DFT results

Q: What does r2SCAN+rVV10 give for Tl2CdBr2F2 (space group No. 139)?
A: The density of states effective mass for electrons is 0.49 m0, the effective density of states for electrons at T = 300 K is 8.5e+18 per cm³, the energy separation to the next conduction band is 3.24 eV, the hole mass is 0.82 m0, the DOS effective mass m*_DOS (holes) is 3.0 m0 and the effective density of states for holes at T = 300 K is 1.3e+20 per cm³.

Q: What does r2SCAN+rVV10 give for Cs3RbK2H6 (space group No. 12)?
A: The density of states effective mass for electrons is 1.1 m0, the effective density of states for electrons at T = 300 K is 2.8e+19 per cm³, the energy separation to the next conduction band is 0.36 eV, the hole mass is 0.98 m0, the DOS effective mass m*_DOS (holes) is 1.1 m0 and the effective density of states for holes at T = 300 K is 3e+19 per cm³.

Q: What does r2SCAN give for SrYBS4 (space group P21/m)?
A: The density of states effective mass for electrons is 0.88 m0, the effective density of states for electrons at T = 300 K is 2.1e+19 per cm³, the energy separation to the next conduction band is 1.01 eV, the hole mass is 0.79 m0, the DOS effective mass m*_DOS (holes) is 1.2 m0 and the effective density of states for holes at T = 300 K is 3.2e+19 per cm³.

Q: What does r2SCAN give for Si (space group P21/m)?
A: The density of states effective mass for electrons is 0.80 m0, the effective density of states for electrons at T = 300 K is 1.8e+19 per cm³, the energy separation to the next conduction band is 0.98 eV, the hole mass is 0.39 m0, the DOS effective mass m*_DOS (holes) is 0.72 m0 and the effective density of states for holes at T = 300 K is 1.5e+19 per cm³.
In the lab, Si (Fd-3m) shows a hole mass of 0.49 m_e (300 K).

Task: estimate the r2SCAN result for NaClF2 (space group No. 166).
Answer: density of states effective mass for electrons 1.2 m0, effective density of states for electrons at T = 300 K 3.2e+19 per cm³, energy separation to the next conduction band 4.22 eV, hole mass 3.8 m0, DOS effective mass m*_DOS (holes) 6.4 m0 and effective density of states for holes at T = 300 K 4e+20 per cm³

Task: estimate the r2SCAN result for YCrPaO6 (space group No. 149).
Answer: density of states effective mass for electrons 2.8 m0, effective density of states for electrons at T = 300 K 1.2e+20 per cm³, E(next same-spin CB) − E(lowest CB) 1.47 eV, hole mass 8.8 m0, DOS effective mass m*_DOS (holes) 16 m0 and effective density of states for holes at T = 300 K 1.6e+21 per cm³

Task: estimate the r2SCAN result for Sr2Ti7O16 (space group No. 148).
Answer: density of states effective mass for electrons 18 m0, effective density of states for electrons at T = 300 K 1.9e+21 per cm³, energy separation to the next conduction band 0.00 eV, hole mass 3.3 m0, DOS effective mass m*_DOS (holes) 5.0 m0 and effective density of states for holes at T = 300 K 2.8e+20 per cm³

Task: estimate the r2SCAN result for AgMg(SeO3)2 (space group No. 12).
Answer: density of states effective mass for electrons 8.2 m0, effective density of states for electrons at T = 300 K 5.9e+20 per cm³, E(next same-spin CB) − E(lowest CB) 3.16 eV, hole mass 7.7 m0, DOS effective mass m*_DOS (holes) 14 m0 and effective density of states for holes at T = 300 K 1.2e+21 per cm³

Q: What does r2SCAN give for Ra2CeAg5S6 (space group No. 12)?
A: The density of states effective mass for electrons is 1.0 m0, the effective density of states for electrons at T = 300 K is 2.6e+19 per cm³, the E(next same-spin CB) − E(lowest CB) is 0.09 eV, the DOS effective mass m*_DOS (holes) is 22 m0, the effective density of states for holes at T = 300 K is 2.5e+21 per cm³ and the ΔE to next VB (same spin) is 0.89 eV.

Task: estimate the r2SCAN+U result for AlCrMoO6 (space group No. 102).
Answer: density of states effective mass for electrons 5.5 m0, effective density of states for electrons at T = 300 K 3.3e+20 per cm³, E(next same-spin CB) − E(lowest CB) 0.08 eV, hole mass 2.5 m0, DOS effective mass m*_DOS (holes) 3.7 m0 and effective density of states for holes at T = 300 K 1.8e+20 per cm³

Q: What does r2SCAN give for BeGaF5 (space group No. 15)?
A: The density of states effective mass for electrons is 0.68 m0, the effective density of states for electrons at T = 300 K is 1.4e+19 per cm³, the energy separation to the next conduction band is 2.67 eV, the hole mass is 6.1 m0, the DOS effective mass m*_DOS (holes) is 6.2 m0 and the effective density of states for holes at T = 300 K is 3.9e+20 per cm³.

Task: estimate the r2SCAN+U result for K2LiFeCl6 (space group No. 225).
Answer: density of states effective mass for electrons 7.8 m0, effective density of states for electrons at T = 300 K 5.4e+20 per cm³, E(next same-spin CB) − E(lowest CB) 0.00 eV, hole mass 1.7 m0, DOS effective mass m*_DOS (holes) 3.4 m0 and effective density of states for holes at T = 300 K 1.6e+20 per cm³

Q: What does r2SCAN give for MnAlPa2O8 (space group No. 12)?
A: The density of states effective mass for electrons is 5.4 m0, the effective density of states for electrons at T = 300 K is 3.1e+20 per cm³, the E(next same-spin CB) − E(lowest CB) is 0.75 eV, the hole mass is 1.4 m0, the DOS effective mass m*_DOS (holes) is 2.5 m0 and the effective density of states for holes at T = 300 K is 1e+20 per cm³.

Q: What does r2SCAN+U give for BaFe2F8 (space group C2)?
A: The density of states effective mass for electrons is 49 m0, the effective density of states for electrons at T = 300 K is 8.7e+21 per cm³, the E(next same-spin CB) − E(lowest CB) is 0.01 eV, the hole mass is 13 m0, the DOS effective mass m*_DOS (holes) is 15 m0 and the effective density of states for holes at T = 300 K is 1.5e+21 per cm³.

Q: What does r2SCAN give for AcBeGeH (space group No. 156)?
A: The density of states effective mass for electrons is 3.7 m0, the effective density of states for electrons at T = 300 K is 1.8e+20 per cm³, the energy separation to the next conduction band is 1.65 eV, the hole mass is 0.29 m0, the DOS effective mass m*_DOS (holes) is 0.49 m0 and the effective density of states for holes at T = 300 K is 8.5e+18 per cm³.

Q: What does r2SCAN give for Cs2Mg(H2P2O7)2·2H2O (space group No. 2)?
A: The density of states effective mass for electrons is 0.50 m0, the effective density of states for electrons at T = 300 K is 9e+18 per cm³, the energy separation to the next conduction band is 1.60 eV, the hole mass is 45 m0, the DOS effective mass m*_DOS (holes) is 23 m0 and the effective density of states for holes at T = 300 K is 2.8e+21 per cm³.

Q: What does r2SCAN give for CuInZrS3 (space group No. 11)?
A: The density of states effective mass for electrons is 1.7 m0, the effective density of states for electrons at T = 300 K is 5.6e+19 per cm³, the energy separation to the next conduction band is 0.24 eV, the hole mass is 1.4 m0, the DOS effective mass m*_DOS (holes) is 1.8 m0 and the effective density of states for holes at T = 300 K is 6e+19 per cm³.

Task: estimate the r2SCAN result for NaMg2(SeO3)2(OH) (space group No. 62).
Answer: density of states effective mass for electrons 2.5 m0, effective density of states for electrons at T = 300 K 1e+20 per cm³, energy separation to the next conduction band 0.08 eV, hole mass 9.5 m0, DOS effective mass m*_DOS (holes) 12 m0 and effective density of states for holes at T = 300 K 1e+21 per cm³

Q: What does r2SCAN+rVV10 give for Rb2VS3 (space group No. 63)?
A: The density of states effective mass for electrons is 2.2 m0, the effective density of states for electrons at T = 300 K is 8.2e+19 per cm³, the E(next same-spin CB) − E(lowest CB) is 0.01 eV, the spin splitting between the conduction band edges is 0.40 eV, the hole mass is 26 m0 and the DOS effective mass m*_DOS (holes) is 20 m0.

Task: estimate the r2SCAN+rVV10 result for K2NpS3 (space group No. 12).
Answer: density of states effective mass for electrons 15 m0, effective density of states for electrons at T = 300 K 1.4e+21 per cm³, E(next same-spin CB) − E(lowest CB) 0.01 eV, hole mass 15 m0, DOS effective mass m*_DOS (holes) 12 m0 and effective density of states for holes at T = 300 K 1.1e+21 per cm³

Task: estimate the r2SCAN+rVV10 result for La3GaTe6 (space group No. 36).
Answer: density of states effective mass for electrons 1.1 m0, effective density of states for electrons at T = 300 K 3e+19 per cm³, energy separation to the next conduction band 0.17 eV, hole mass 0.58 m0, DOS effective mass m*_DOS (holes) 0.89 m0 and effective density of states for holes at T = 300 K 2.1e+19 per cm³

Q: What does r2SCAN give for SiO2 (space group Cmcm)?
A: The density of states effective mass for electrons is 0.62 m0, the effective density of states for electrons at T = 300 K is 1.2e+19 per cm³, the energy separation to the next conduction band is 2.04 eV, the hole mass is 1.8 m0, the DOS effective mass m*_DOS (holes) is 5.6 m0 and the effective density of states for holes at T = 300 K is 3.3e+20 per cm³.

Task: estimate the r2SCAN+rVV10 result for K2TlGaCl4 (space group No. 10).
Answer: density of states effective mass for electrons 0.54 m0, effective density of states for electrons at T = 300 K 1e+19 per cm³, energy separation to the next conduction band 0.49 eV, hole mass 6.5 m0, DOS effective mass m*_DOS (holes) 13 m0 and effective density of states for holes at T = 300 K 1.2e+21 per cm³

Q: What does r2SCAN give for ZnRuTeO6 (space group No. 102)?
A: The density of states effective mass for electrons is 8.8 m0, the effective density of states for electrons at T = 300 K is 6.6e+20 per cm³, the E(next same-spin CB) − E(lowest CB) is 0.00 eV, the hole mass is 2.3 m0, the DOS effective mass m*_DOS (holes) is 6.9 m0 and the effective density of states for holes at T = 300 K is 4.5e+20 per cm³.

Task: estimate the r2SCAN result for ZnSnP2 (space group No. 115).
Answer: density of states effective mass for electrons 0.31 m0, effective density of states for electrons at T = 300 K 4.3e+18 per cm³, energy separation to the next conduction band 0.64 eV, hole mass 0.40 m0, DOS effective mass m*_DOS (holes) 0.93 m0 and effective density of states for holes at T = 300 K 2.3e+19 per cm³

Q: What does r2SCAN+rVV10 give for WMoSe3S (space group No. 156)?
A: The density of states effective mass for electrons is 0.95 m0, the effective density of states for electrons at T = 300 K is 2.3e+19 per cm³, the energy separation to the next conduction band is 0.59 eV, the hole mass is 1.0 m0, the DOS effective mass m*_DOS (holes) is 0.89 m0 and the effective density of states for holes at T = 300 K is 2.1e+19 per cm³.

Q: What does r2SCAN+U give for neptunite (KNa2LiFe2Ti2Si8O24)?
A: The density of states effective mass for electrons is 22 m0, the effective density of states for electrons at T = 300 K is 2.6e+21 per cm³, the E(next same-spin CB) − E(lowest CB) is 0.00 eV, the spin splitting between the conduction band edges is 0.02 eV, the DOS effective mass m*_DOS (holes) is 17 m0 and the effective density of states for holes at T = 300 K is 1.8e+21 per cm³.

Q: What does r2SCAN give for LiTlInF6 (space group No. 149)?
A: The density of states effective mass for electrons is 2.9 m0, the effective density of states for electrons at T = 300 K is 1.2e+20 per cm³, the E(next same-spin CB) − E(lowest CB) is 4.02 eV, the hole mass is 1.6 m0, the DOS effective mass m*_DOS (holes) is 1.9 m0 and the effective density of states for holes at T = 300 K is 6.5e+19 per cm³.

Task: estimate the r2SCAN result for KLiZnH4 (space group P63).
Answer: density of states effective mass for electrons 5.2 m0, effective density of states for electrons at T = 300 K 2.9e+20 per cm³, energy separation to the next conduction band 0.31 eV, hole mass 2.5 m0, DOS effective mass m*_DOS (holes) 5.0 m0 and effective density of states for holes at T = 300 K 2.8e+20 per cm³

Task: estimate the r2SCAN result for BaSiO3 (space group No. 2).
Answer: density of states effective mass for electrons 0.51 m0, effective density of states for electrons at T = 300 K 9.2e+18 per cm³, energy separation to the next conduction band 0.72 eV, hole mass 5.2 m0, DOS effective mass m*_DOS (holes) 8.3 m0 and effective density of states for holes at T = 300 K 6e+20 per cm³

Q: What does r2SCAN+rVV10 give for Ba2AlS4 (space group No. 2)?
A: The density of states effective mass for electrons is 2.5 m0, the effective density of states for electrons at T = 300 K is 1e+20 per cm³, the energy separation to the next conduction band is 0.00 eV, the hole mass is 1.8 m0, the DOS effective mass m*_DOS (holes) is 3.6 m0 and the effective density of states for holes at T = 300 K is 1.7e+20 per cm³.

Task: estimate the r2SCAN result for LiAg2ScF6 (space group No. 14).
Answer: density of states effective mass for electrons 0.53 m0, effective density of states for electrons at T = 300 K 9.7e+18 per cm³, energy separation to the next conduction band 2.33 eV, hole mass 27 m0, DOS effective mass m*_DOS (holes) 33 m0 and effective density of states for holes at T = 300 K 4.8e+21 per cm³